Relaxed structures from a DFT study of Hf(MeCp)2Me(OMe) adsorbed on Si(100)-(2×1), with one H on each dimer atom

They can include metastable forms and reference structures, such as a clean host or a free molecule. Learned potentials proposed many of the starting structures, and made any amorphous part.

A slab (C14H68HfOSi112), relaxed in r2SCAN+rVV10 with the first 64 atoms held:
196
Lattice="15.3747 0 0 0 15.3747 0 0 0 34" pbc="T T F"
H 1.139 0 5.006
H 2.704 0 5.006
H 4.983 0 5.006
H 6.548 0 5.006
H 8.827 0 5.006
H 10.392 0 5.006
H 12.671 0 5.006
H 14.235 0 5.006
H 1.137 3.844 5
H 2.707 3.844 5
H 4.98 3.844 5
H 6.551 3.844 5
H 8.824 3.844 5
H 10.395 3.844 5
H 12.668 3.844 5
H 14.238 3.844 5
H 1.139 7.687 5.006
H 2.704 7.687 5.006
H 4.983 7.687 5.006
H 6.548 7.687 5.006
H 8.827 7.687 5.006
H 10.392 7.687 5.006
H 12.671 7.687 5.006
H 14.235 7.687 5.006
H 1.137 11.531 5
H 2.707 11.531 5
H 4.98 11.531 5
H 6.551 11.531 5
H 8.824 11.531 5
H 10.395 11.531 5
H 12.668 11.531 5
H 14.238 11.531 5
Si 0 0 5.928
Si 3.844 0 5.928
Si 7.687 0 5.928
Si 11.531 0 5.928
Si 0 3.844 5.928
Si 3.844 3.844 5.928
Si 7.687 3.844 5.928
Si 11.531 3.844 5.928
Si 0 7.687 5.928
Si 3.844 7.687 5.928
Si 7.687 7.687 5.928
Si 11.531 7.687 5.928
Si 0 11.531 5.928
Si 3.844 11.531 5.928
Si 7.687 11.531 5.928
Si 11.531 11.531 5.928
Si 0 1.922 7.287
Si 3.844 1.922 7.287
Si 7.687 1.922 7.287
Si 11.531 1.922 7.287
Si 0 5.766 7.287
Si 3.844 5.766 7.287
Si 7.687 5.766 7.287
Si 11.531 5.766 7.287
Si 0 9.609 7.287
Si 3.844 9.609 7.287
Si 7.687 9.609 7.287
Si 11.531 9.609 7.287
Si 0 13.453 7.287
Si 3.844 13.453 7.287
Si 7.687 13.453 7.287
Si 11.531 13.453 7.287
Si 1.922 1.954 8.643
Si 5.765 1.955 8.643
Si 9.609 1.954 8.645
Si 13.453 1.953 8.645
Si 1.923 5.729 8.64
Si 5.766 5.735 8.644
Si 9.609 5.735 8.645
Si 13.453 5.731 8.642
Si 1.923 9.642 8.643
Si 5.766 9.644 8.645
Si 9.609 9.644 8.646
Si 13.452 9.643 8.645
Si 1.922 13.421 8.643
Si 5.766 13.419 8.646
Si 9.609 13.419 8.646
Si 13.452 13.42 8.645
Si 1.92 0 9.917
Si 5.764 0 9.918
Si 9.608 -0.001 9.921
Si 1.926 7.683 9.911
Si 5.768 7.689 9.919
Si 9.611 7.69 9.922
Si 13.455 7.686 9.915
Si 13.45 15.373 9.921
Si 1.921 3.843 10.084
Si 5.763 3.845 10.082
Si 9.61 3.845 10.084
Si 13.455 3.843 10.083
Si 1.924 11.533 10.083
Si 5.769 11.532 10.09
Si 9.608 11.532 10.092
Si 13.45 11.532 10.088
Si -0.001 -0.001 11.234
Si 3.842 0.001 11.233
Si 7.685 0.001 11.235
Si 0.006 7.68 11.224
Si 3.844 7.685 11.23
Si 7.688 7.694 11.239
Si 11.536 7.688 11.234
Si 11.529 15.371 11.241
Si 0.001 3.841 11.486
Si 3.842 3.844 11.484
Si 7.685 3.846 11.479
Si 11.535 3.843 11.483
Si 0.002 11.534 11.482
Si 3.844 11.533 11.487
Si 7.688 11.532 11.499
Si 11.53 11.534 11.496
Si -0.001 1.812 12.727
Si 3.84 1.815 12.724
Si 7.684 1.82 12.721
Si 11.533 1.815 12.726
Si 0.004 5.872 12.724
Si 3.844 5.873 12.726
Si 7.685 5.873 12.721
Si 11.539 5.871 12.724
Si 0.015 9.497 12.706
Si 3.844 9.498 12.72
Si 7.69 9.501 12.745
Si 11.539 9.499 12.731
Si -0.001 13.562 12.727
Si 3.842 13.564 12.728
Si 7.684 13.567 12.736
Si 11.524 13.563 12.745
Si 1.921 1.205 13.947
Si 5.763 1.214 13.942
Si 9.605 1.222 13.941
Si 13.452 1.206 13.949
Si 1.923 6.483 13.947
Si 5.766 6.479 13.946
Si 9.611 6.47 13.935
Si 13.459 6.479 13.946
Si 1.925 8.891 13.942
Si 5.757 8.886 13.948
Si 9.621 8.876 13.948
Si 13.476 8.886 13.924
Si 1.92 14.171 13.948
Si 5.76 14.183 13.948
Si 9.599 14.193 13.955
Si 13.455 14.171 13.952
H 1.921 1.742 15.34
H 13.453 1.743 15.342
H 5.763 1.751 15.336
H 9.604 1.76 15.334
H 1.922 5.948 15.34
H 5.77 5.945 15.34
H 9.605 5.923 15.325
H 13.458 5.956 15.345
H 1.916 9.433 15.334
H 5.722 9.405 15.345
H 9.643 9.384 15.35
H 13.524 9.427 15.312
H 1.921 13.635 15.341
H 13.472 13.639 15.346
H 5.75 13.667 15.347
H 9.577 13.692 15.359
H 10.835 11.552 15.45
H 8.065 11.073 15.771
H 12.227 10.938 16.363
C 11.302 11.523 16.446
H 6.478 11.564 16.366
H 11.873 8.43 16.568
H 7.763 8.436 16.675
C 7.518 11.395 16.659
H 11.571 12.552 16.713
H 7.937 12.35 16.978
O 10.433 10.992 17.385
H 9.983 6.774 17.502
C 11.65 8.247 17.61
C 7.714 8.975 17.61
H 13.961 9.78 17.714
C 7.596 10.384 17.752
C 10.64 7.386 18.1
C 12.297 8.864 18.707
Hf 9.866 9.669 18.682
C 13.415 9.856 18.655
H 13.057 10.886 18.748
C 7.688 8.391 18.904
H 7.745 7.335 19.12
C 7.57 10.659 19.133
C 10.665 7.458 19.515
H 14.121 9.683 19.468
H 7.523 11.643 19.574
C 7.621 9.43 19.846
C 11.677 8.371 19.882
H 10.028 6.911 20.194
H 9.805 11.873 20.442
C 10.334 10.916 20.503
H 11.403 11.143 20.568
H 11.94 8.653 20.89
H 7.623 9.323 20.92
H 10.048 10.453 21.452

A slab (C14H68HfOSi112), relaxed in r2SCAN+rVV10 with the first 64 atoms held:
196
Lattice="15.3747 0 0 0 15.3747 0 0 0 34" pbc="T T F"
H 1.139 0 5.006
H 2.704 0 5.006
H 4.983 0 5.006
H 6.548 0 5.006
H 8.827 0 5.006
H 10.392 0 5.006
H 12.671 0 5.006
H 14.235 0 5.006
H 1.137 3.844 5
H 2.707 3.844 5
H 4.98 3.844 5
H 6.551 3.844 5
H 8.824 3.844 5
H 10.395 3.844 5
H 12.668 3.844 5
H 14.238 3.844 5
H 1.139 7.687 5.006
H 2.704 7.687 5.006
H 4.983 7.687 5.006
H 6.548 7.687 5.006
H 8.827 7.687 5.006
H 10.392 7.687 5.006
H 12.671 7.687 5.006
H 14.235 7.687 5.006
H 1.137 11.531 5
H 2.707 11.531 5
H 4.98 11.531 5
H 6.551 11.531 5
H 8.824 11.531 5
H 10.395 11.531 5
H 12.668 11.531 5
H 14.238 11.531 5
Si 0 0 5.928
Si 3.844 0 5.928
Si 7.687 0 5.928
Si 11.531 0 5.928
Si 0 3.844 5.928
Si 3.844 3.844 5.928
Si 7.687 3.844 5.928
Si 11.531 3.844 5.928
Si 0 7.687 5.928
Si 3.844 7.687 5.928
Si 7.687 7.687 5.928
Si 11.531 7.687 5.928
Si 0 11.531 5.928
Si 3.844 11.531 5.928
Si 7.687 11.531 5.928
Si 11.531 11.531 5.928
Si 0 1.922 7.287
Si 3.844 1.922 7.287
Si 7.687 1.922 7.287
Si 11.531 1.922 7.287
Si 0 5.766 7.287
Si 3.844 5.766 7.287
Si 7.687 5.766 7.287
Si 11.531 5.766 7.287
Si 0 9.609 7.287
Si 3.844 9.609 7.287
Si 7.687 9.609 7.287
Si 11.531 9.609 7.287
Si 0 13.453 7.287
Si 3.844 13.453 7.287
Si 7.687 13.453 7.287
Si 11.531 13.453 7.287
Si 1.922 1.956 8.646
Si 5.765 1.956 8.645
Si 9.609 1.955 8.643
Si 13.453 1.956 8.645
Si 1.922 5.732 8.646
Si 5.765 5.732 8.645
Si 9.609 5.733 8.643
Si 13.453 5.732 8.645
Si 1.922 9.64 8.645
Si 5.765 9.639 8.645
Si 9.609 9.641 8.643
Si 13.453 9.642 8.643
Si 1.922 13.422 8.645
Si 5.766 13.419 8.643
Si 9.609 13.417 8.641
Si 13.453 13.422 8.644
Si 1.923 0.002 9.922
Si 5.768 -0.002 9.915
Si 13.455 0.002 9.919
Si 1.921 7.686 9.922
Si 5.763 7.685 9.921
Si 9.607 7.687 9.918
Si 13.452 7.687 9.918
Si 9.612 15.371 9.911
Si 1.921 3.844 10.092
Si 5.763 3.845 10.089
Si 9.611 3.845 10.084
Si 13.456 3.844 10.09
Si 1.923 11.531 10.084
Si 5.768 11.53 10.083
Si 9.608 11.53 10.084
Si 13.451 11.532 10.082
Si 0 0.006 11.239
Si 3.849 0 11.234
Si 3.842 7.683 11.241
Si 7.686 7.686 11.235
Si 11.529 7.688 11.233
Si 15.372 7.687 11.236
Si 7.692 15.368 11.226
Si 11.531 15.372 11.23
Si 0.001 3.844 11.499
Si 3.842 3.846 11.496
Si 7.689 3.846 11.484
Si 11.531 3.845 11.487
Si 3.847 11.529 11.483
Si 7.688 11.528 11.486
Si 11.529 11.531 11.484
Si 15.372 11.532 11.479
Si 0.002 1.813 12.745
Si 3.85 1.81 12.731
Si 7.699 1.809 12.71
Si 11.53 1.81 12.72
Si 3.837 5.875 12.744
Si 7.686 5.874 12.729
Si 11.529 5.877 12.728
Si 15.371 5.879 12.738
Si 3.845 9.502 12.727
Si 7.686 9.498 12.728
Si 11.527 9.502 12.724
Si 15.371 9.506 12.722
Si 3.851 13.557 12.723
Si 7.691 13.559 12.725
Si 11.531 13.561 12.726
Si 15.371 13.56 12.721
Si 1.933 1.187 13.948
Si 5.784 1.196 13.928
Si 9.611 1.203 13.943
Si 13.443 1.199 13.948
Si 9.607 6.484 13.948
Si 13.446 6.496 13.948
Si 1.918 8.908 13.942
Si 9.608 8.892 13.948
Si 13.45 8.902 13.942
Si 1.923 14.155 13.934
Si 5.77 14.165 13.947
Si 9.61 14.169 13.947
Si 13.453 14.167 13.946
Si 1.913 6.503 13.956
Si 5.766 6.483 13.953
Si 5.765 8.892 13.95
H 5.825 1.734 15.319
H 9.605 1.744 15.335
H 13.406 1.72 15.344
H 5.78 5.949 15.347
H 9.609 5.948 15.342
H 13.435 5.981 15.348
H 1.917 9.446 15.335
H 5.765 9.429 15.343
H 9.609 9.429 15.341
H 13.45 9.438 15.336
H 1.918 13.608 15.324
H 5.769 13.639 15.344
H 9.61 13.634 15.341
H 13.456 13.632 15.34
H 1.956 1.692 15.351
H 1.897 6 15.359
H 3.156 3.866 15.525
H 0.419 3.377 15.768
H 14.196 3.884 16.317
H 4.536 3.209 16.427
C 3.621 3.808 16.521
H 4.122 0.669 16.601
C 15.225 3.706 16.64
H 0.039 0.742 16.67
H 3.907 4.826 16.811
H 0.269 4.658 16.969
O 2.74 3.271 17.448
H 2.188 14.423 17.509
C 3.886 0.483 17.639
C 15.357 1.286 17.602
H 6.198 1.997 17.749
C 15.263 2.697 17.736
C 2.855 15.015 18.116
C 4.54 1.076 18.746
Hf 2.127 1.938 18.712
C 5.682 2.041 18.709
C 15.294 0.707 18.898
H 5.355 3.073 18.864
C 15.218 2.978 19.116
H 15.325 15.026 19.118
H 6.407 1.809 19.49
C 2.871 15.075 19.532
H 15.185 3.965 19.552
C 15.231 1.752 19.834
C 3.901 0.588 19.913
H 2.218 14.538 20.201
H 2.066 4.1 20.523
C 2.586 3.138 20.566
H 3.657 3.354 20.644
H 4.163 0.856 20.925
H 15.21 1.649 20.909
H 2.29 2.655 21.502
